Calculated properties

[transition-state theory on r²SCAN+rVV10] a single Zn adatom on bare MgO(100) (remark: this method missed its lab check on barriers; the prefactor is assumed, and may be tenfold off; only a scale, as the barrier is under 3 kT): adatom hop rate per path along the easy diffusion direction at 25 °C = 5.8e+11 s⁻¹, adatom hop rate per path along the easy diffusion direction at 100 °C = 1.2e+12 s⁻¹, adatom hop rate per path along the easy diffusion direction at 250 °C = 2.8e+12 s⁻¹, adatom hop rate per path along the easy diffusion direction at 400 °C = 4.9e+12 s⁻¹
[HSE06 ΔSCF] a-HfO2-coated a-In3GaZn2O8, In atom (bonded to 1 H at 1.83 Å and 4 O at 2.02 to 2.19 Å; bonded to the added H; 1.3 Å into the amorphous In3GaZn2O8 from the interface) at an O vacancy with added 2 H (charge +2; 1.3 Å into the amorphous In3GaZn2O8 from the interface) in a stack (remark: atoms' shifts narrowly missed their lab check; one small model of the interface): core-level shift (CLS) of In 3d from its mean binding energy inside the pristine (defect-free) amorphous In3GaZn2O8 = 0.50 eV